First-principles data

r2SCAN+rVV10 run on hexafluoroacetylacetone (enol) adsorbed on bare InP(110), adsorbed without dissociation, 0.68/nm² (remark: this method missed its lab check) finished: adsorption energy E_ads (negative = exothermic) = -1.25 eV